DFT results

- subsurface C_i in Ti(0001), areal carbon concentration 1.9 nm⁻², lowest-energy configuration with the atom 2.15–4.3 Å below the surface: r²SCAN+rVV10 on rescaled rev-vdW-DF2 geometries (remark: the same calculation in rev-vdW-DF2 missed its lab check on pure metals; magnetic, but relaxed without spin) absorption energy (μ_C = E(CH₄) − 2 E(H₂), gas-phase references, exothermic negative) -0.83 eV, ΔE relative to on-surface C -1.16 eV
- subsurface S_i in Pt(111), 2.1 sulfur atoms per nm², in the most stable of the sites lying up to 2.15 Å under the surface: rev-vdW-DF2 (remark: this method missed its lab check on pure metals) absorption energy E_abs (S from gaseous H₂S minus H₂, negative values exothermic) 0.74 eV, ΔE relative to on-surface S 2.83 eV
- subsurface interstitial B under the ferromagnetic Ni(111) surface, 2.1 B atoms/nm², most stable site 2.15 to 4.3 Å deep: BEEF-vdW on rescaled rev-vdW-DF2 geometries (remark: the same calculation in rev-vdW-DF2 missed its lab check on pure metals) incorporation energy of B with μ_B = E(BH₃) − 3/2 E(H₂) (gas-phase molecules, negative when exothermic) -0.61 eV, ΔE relative to on-surface B -0.36 eV
- B at a subsurface interstitial site of the Al/Ru-terminated RuAl(110) surface, 1.3 boron atoms per nm², in the most stable of the sites lying up to 2.15 Å under the surface: r²SCAN+rVV10 on rescaled rev-vdW-DF2 geometries (remark: the same calculation in rev-vdW-DF2 missed its lab check on pure metals; the slab may have a lower magnetic state) incorporation energy of B with μ_B = E(BH₃) − 3/2 E(H₂) (gas-phase molecules, negative when exothermic) -0.69 eV, ΔE relative to on-surface B 0.66 eV
- subsurface interstitial S under the Si-terminated PtSi(011) surface, axes b < a < c, 1.3 S atoms/nm², most stable site 2.37 to 4.73 Å deep: BEEF-vdW on rescaled rev-vdW-DF2 geometries (remark: the same calculation in rev-vdW-DF2 missed its lab check on pure metals; metastable, as a structure with a displaced host atom lies lower) absorption energy E_abs (S from gaseous H₂S minus H₂, negative values exothermic) 3.45 eV, ΔE relative to on-surface S 4.37 eV